{"formula": "BeCdS4Zn2", "sg": "P3m1, trigonal", "case": "strained +4.5% in shear between [1-100] and [0001]", "xc": "PBEsol", "static dielectric constant": 9.0}
{"formula": "B6Mo2Ta3W", "sg": "C2, monoclinic", "xc": "LDA", "volume [Å³/atom]": 10.4}